First-principles data

According to PET-OMat-S (machine-learned potential), lead on the copper site in CuCdAlTe₃ in Cm, monoclinic (on 1 of 6 sublattice sites) has a ΔE_sub of 0.88 eV.
According to PBEsol, zirconium on the hafnium site (site 3 of 4) in Hf₄TaNb₃N₈ in Pm, monoclinic (on 1 of 8 sublattice sites) has a ΔE_sub of -0.07 eV.
At the HSE06 level, antimony on the phosphorus site (next to 4 In) in InGaPAs in P-4m2, tetragonal (on 1 of 8 sublattice sites) (remark: doubtful: it includes the strain energy of another functional's geometry) shows a ΔE_sub of 0.71 eV.
According to vdW-DF2, Ga substituting for Ge in CaNiGe in P4/nmm (1 in 8) has a ΔE_sub of 0.14 eV.